DFT results

formula	symmetry	theory	remark	ZnS–CdS mixing energy (P63mc endmembers as reference) [meV atom⁻¹]
Zn₅Cd₃S₈	No. 8	Stillinger-Weber (force field)	-	15.84
ZnCd₇S₈	No. 8	BLYP	doubtful: it includes the strain energy of another functional's geometry	9.823